Calculated properties

crystal	space group	case	functional	remark	E_form [eV]
VTiW2O8	#10	neutral O vacancy (next to 2 V and 1 W), supercell size: 24 atoms, reference: pure elements	PBEsol	not the ground state; doubtful	5.81